DFT results

Task: estimate the GGA-PBEsol result for an isolated sheet of WMoS3Te (remark: doubtful).
Answer: ionization energy 5.95 eV